Computed values

We ran r2SCAN with HSE06 band edges on a Mo antisite on the Mg site in strontium magnesium molybdate (Sr2MgMoO6) in I4/m (remark: further charges may be stable) and found that its (+4/+3) level relative to the valence band maximum is 3.00 eV, its (+4/+3) level's depth below the conduction band minimum is 0.55 eV, its (+3/+1) level relative to the valence band maximum is 3.26 eV and its (+3/+1) level's depth below the conduction band minimum is 0.28 eV.
We ran HSE06 on the (10-1) surface of Cs3AlP2 in P2_1/c (outermost layer Cs, subsurface Cs and 2 Cs, from the bulk band edges) and found that its EA is 0.3 eV.